The complex formed by Ge at a substitutional site and a C interstitial (Ge<sub>Si</sub>–C<sub>i</sub>) in c-silicon (charge +1, spin 1/2, about Cs symmetry, nucleus: Si with 1 C at 1.85 Å and 3 Si at 2.34 to 2.45 Å, 1.85 Å from the atom with the most spin) was studied in PBEsol on HSE06 geometries (remark: sensitive to the k-mesh; rough, as it's sensitive to the k-mesh; the isotropic part lacks core polarization), where its isotropic ²⁹Si hyperfine coupling a equals 8.29 MHz and its axial ²⁹Si hyperfine coupling b (A∥ = a + 2b) equals 0.76 MHz.